DFT results

When Y2WN4 (space group Fddd) (at the lattice parameters of La2WN4) is calculated with GW (G0W0 from HSE06), the calculated electronic band gap is 2.41 eV.

We ran DD-RSH-CAM on ordered SrS0.5Se0.5 (space group R-3m) and found that its calculated electronic band gap is 3.78 eV.

We ran PBEsol+DMFT on FeMn2Pt (space group P4/mmm) and found that its largest paramagnetic-state d-shell local moment at long times is 1.952 Bohr magnetons, its maximum short-time (τ = 0) d-shell moment is 2.738 Bohr magnetons and its quasiparticle mass renormalisation is 3.894.

We ran r²SCAN on ordered Si0.75Ge0.25N (space group Pm) and found that its average volume per atom is 13.0 Å³ per atom.

We ran GW (G0W0 from r²SCAN) on In2Si2O7 (space group C2/m) and found that its calculated electronic band gap is 5.29 eV.

We ran HSE06 on LaY2Cu (space group P4mm) and found that its ΔHf is -0.06 eV/atom.

When ordered HgS0.4Se0.4Te0.2 (space group Imm2) is calculated with LDA, the calculated electronic band gap is 0.00 eV.

We ran HSE06+D3 on In2PbBr6 (space group R3) and found that its calculated electronic band gap is 2.86 eV.